Computed values

r2SCAN meta-GGA predicts that Ta2Hf5 (C2/m) has a mean radius of the first coordination shell around the hafnium site of 3.170 Å.